First-principles data

RbKO6 (C2/m) by PBEsol -> density of states within about 0.2 eV of the Fermi level 1.551 states/eV per atom
Hf4N (Cmmm) by HISS (remark: without LO-TO splitting) -> top optical phonon 552 cm⁻¹
Zn2HgMg2Se5 (I-4m2), external pressure of 2 GPa by r2SCAN -> volume 24.6 Å³ per atom
InCu2BSe4 (I-4) by evGW0@r²SCAN -> computed band gap 1.41 eV
Cu5Cr (Cmmm) by HSEsol (remark: not the ground state) -> density of states within about 0.2 eV of the Fermi level 0.252 states/eV per atom, spin polarisation near the Fermi level -17.02 %, largest spin moment on one atom 3.838 μB
MoNb2TiN4 (Pmm2) by r2SCAN -> electron-phonon coupling constant λ 0.183, electrons' mean free path at 300 K 11.98 nm
IBr3 (P-1), external pressure of 3 GPa by LDA -> lowest optical phonon at the zone centre (negative if imaginary) 43.68 cm⁻¹
V2SSe2Te (P3m1) by rVV10 -> density of states within about 0.2 eV of the Fermi level 0.751 states/eV per atom, spin polarisation near the Fermi level 44.13 %, shear modulus (Hill average) 16.77 GPa, Young's modulus (Hill average) 42.37 GPa, elastic constant C11 67.19 GPa, elastic constant C12 9.81 GPa